Computed values

According to HSE06+rVV10 on r²SCAN+rVV10 geometries, isolated Cs atom on substrate-free 1H-WS<sub>2</sub> single layer with a same-side S vacancy pair on nearest-neighbour sites of the upper face (at its adsorption site for approach from above, sheet supercell of 79 atoms) has a HOMO level, with the atom-side vacuum level as zero of -4.30 eV and a LUMO energy relative to the vacuum level on the atom's side of -3.54 eV. According to HSE06+rVV10 on r²SCAN+rVV10 geometries, one Hf atom on a free-standing 1H-WSe<sub>2</sub> monolayer with an Se tetravacancy, two adjacent sites vacant in both the top and bottom faces (adsorbed state, 77-atom supercell of the sheet) has a HOMO level, with the atom-side vacuum level as zero of -5.15 eV and a LUMO energy relative to the vacuum level on the atom's side of -3.99 eV. According to HSE06+rVV10 on r²SCAN+rVV10 geometries, one Sc atom on free-standing monolayer 1H-MoSe2 with two Se vacancies, one in each face and as close as they can be (where it lands, in a periodic sheet of 79 atoms) has a HOMO level, with the atom-side vacuum level as zero of -5.10 eV and a LUMO energy relative to the vacuum level on the atom's side of -3.90 eV. According to HSE06+rVV10 on r²SCAN+rVV10 geometries, Bi adatom on free-standing O-doped 1H-MoSe<sub>2</sub> monolayer (one upper-face Se replaced by O) (at its adsorption site for approach from above, sheet supercell of 81 atoms) has a HOMO level, with the atom-side vacuum level as zero of -5.32 eV and a LUMO energy relative to the vacuum level on the atom's side of -3.94 eV. At the HSE06+rVV10 on r²SCAN+rVV10 geometries level, one Sr atom on free-standing monolayer 1H-MoS2 with a 21.8° tilt boundary of pentagons and heptagons, with Mo-Mo bonds (where it lands, in a periodic sheet of 120 atoms) (remark: the cell has a second, opposite boundary) shows a HOMO level, with the atom-side vacuum level as zero of -5.20 eV and a LUMO energy relative to the vacuum level on the atom's side of -4.50 eV. At the HSE06+rVV10 on r²SCAN+rVV10 geometries level, single Li atom on suspended pristine single-layer 1H-WSe<sub>2</sub>, 2% biaxial tension applied (adsorbed state, 81-atom supercell of the sheet) (remark: the spin state depends on the k-mesh) shows a HOMO level, with the atom-side vacuum level as zero of -3.75 eV and a LUMO energy relative to the vacuum level on the atom's side of -3.49 eV. According to r²SCAN+rVV10, one K atom on free-standing monolayer 1H-MoSe2 with a vacancy of one Mo and all its six Se neighbours (where it lands, in a periodic sheet of 74 atoms) has a HOMO level, with the atom-side vacuum level as zero of -5.10 eV and a LUMO energy relative to the vacuum level on the atom's side of -4.94 eV. According to r²SCAN+rVV10, Zr adatom on a free-standing 1T-SnS<sub>2</sub> monolayer with a nearest-neighbour S divacancy across the layer, one vacancy in the top and one in the bottom face (adsorbed state, 46-atom supercell of the sheet) has a HOMO level, with the atom-side vacuum level as zero of -6.02 eV and a LUMO energy relative to the vacuum level on the atom's side of -4.80 eV. At the HSE06+rVV10 on r²SCAN+rVV10 geometries level, one Nb atom on free-standing pristine monolayer 1T-PtS2 (where it lands, in a periodic sheet of 48 atoms) shows a HOMO level, with the atom-side vacuum level as zero of -5.71 eV and a LUMO energy relative to the vacuum level on the atom's side of -4.86 eV. According to HSE06+rVV10 on r²SCAN+rVV10 geometries, single Cd atom on free-standing monolayer 1H-MoTe<sub>2</sub> with a single Mo vacancy (adsorbed state, 62-atom supercell of the sheet) has a HOMO level, with the atom-side vacuum level as zero of -4.89 eV and a LUMO energy relative to the vacuum level on the atom's side of -4.08 eV.